First-principles data

| Formula | Space group | System | Functional | Electron affinity [eV] |
|---|---|---|---|---|
| (001) rock salt SrS surface | Fm-3m | 11.8 Å thick film | LDA | 2.5 |